SrNi3Zn9 intermetallic (space group C2/m); r2SCAN meta-GGA; elastic constant C44: 71.7 GPa; elastic constant C55: 22.9 GPa; elastic constant C66: 26.8 GPa; elastic constant C15: 4.1 GPa; elastic constant C25: 0.8 GPa; elastic constant C35: -4.3 GPa
BaDyFe4O7 (space group P1); r2SCAN+U; elastic constant C45: -4.1 GPa; elastic constant C46: -2.7 GPa; elastic constant C56: 1.7 GPa
PdCuZn4 intermetallic (space group C2/m); r2SCAN meta-GGA; elastic constant C11: 166 GPa; elastic constant C12: 126 GPa; elastic constant C13: 91.1 GPa; elastic constant C22: 134 GPa; elastic constant C23: 127 GPa; elastic constant C33: 170 GPa
LiUN2 (space group I41/amd); r2SCAN meta-GGA; elastic constant C11: 261 GPa; elastic constant C12: 114 GPa; elastic constant C13: 122 GPa; elastic constant C33: 220 GPa; elastic constant C44: 62.1 GPa; elastic constant C66: 99.5 GPa
ordered BaAu2Sn0.5Ge1.5 (space group P-4m2); r2SCAN meta-GGA; elastic constant C11: 106 GPa; elastic constant C12: 44.0 GPa; elastic constant C13: 62.4 GPa; elastic constant C33: 104 GPa; elastic constant C44: 33.9 GPa; elastic constant C66: 24.8 GPa
La2Sn3Bi3 intermetallic (space group Pmmm); r2SCAN+rVV10; elastic constant C44: 14.5 GPa; elastic constant C55: 24.5 GPa; elastic constant C66: 32.3 GPa
C14H11N3S2 (space group P-1); r2SCAN+rVV10; elastic constant C44: 8.4 GPa; elastic constant C55: 2.0 GPa; elastic constant C66: 7.7 GPa; elastic constant C14: -1.4 GPa; elastic constant C15: 0.8 GPa; elastic constant C16: -0.6 GPa
calcium tungsten oxide Ca3WO6 (space group C2/m); r2SCAN meta-GGA; elastic constant C46: -2.4 GPa
barium gold scandium oxide Ba2AuScO4 (space group P4/mmm); r2SCAN meta-GGA; elastic constant C11: 173 GPa; elastic constant C12: 54.7 GPa; elastic constant C13: 50.3 GPa; elastic constant C33: 224 GPa; elastic constant C44: 14.5 GPa; elastic constant C66: 59.8 GPa
Sc8CoAl2 intermetallic (space group Immm); r2SCAN meta-GGA; elastic constant C11: 135 GPa; elastic constant C12: 34.6 GPa; elastic constant C13: 39.1 GPa; elastic constant C22: 134 GPa; elastic constant C23: 32.9 GPa; elastic constant C33: 127 GPa
Sc2GaAl2 intermetallic (space group Amm2); r2SCAN meta-GGA; elastic constant C11: 130 GPa; elastic constant C12: 58.0 GPa; elastic constant C13: 52.0 GPa; elastic constant C22: 168 GPa; elastic constant C23: 55.2 GPa; elastic constant C33: 164 GPa
Ba3(VO)2(PO4)4 (space group P-1); r2SCAN meta-GGA; elastic constant C24: -8.6 GPa; elastic constant C25: 8.8 GPa; elastic constant C26: -18.9 GPa; elastic constant C34: 1.7 GPa; elastic constant C35: 1.8 GPa; elastic constant C36: -3.5 GPa